First-principles data

r²SCAN+rVV10 predicts that Al8Fe4La (No. 139) (-1.5% (001) biaxial strain) has a net spin moment of 0.55 μB per atom.